Computed values

Within HSE06-D3(BJ)//r2SCAN+rVV10, a neutral Al atom on Si's site in adsorbate-free Sb-terminated Si(001) surface with 2×1 periodicity (2.36 nm² cell) (remark: r2SCAN+rVV10 missed its lab check; includes a rearrangement of the surface; its electronic state is in doubt) is found to have a layer-9-to-layer-3 segregation energy, beneath-dimer-row position, negative values favour segregation of 0.00 eV.
A neutral In atom on Si's site in clean Si(001)-2×1, with its top two layers of Ge (2.36 nm² cell) was studied in rev-vdW-DF2//r2SCAN+rVV10 (remark: r2SCAN+rVV10 missed its lab check; includes a rearrangement of the surface), where its layer-9-to-layer-3 segregation energy, beneath-dimer-row position, negative values favour segregation equals -0.79 eV and its E_seg(9→4), site below a dimer row, negative = favourable equals -0.29 eV.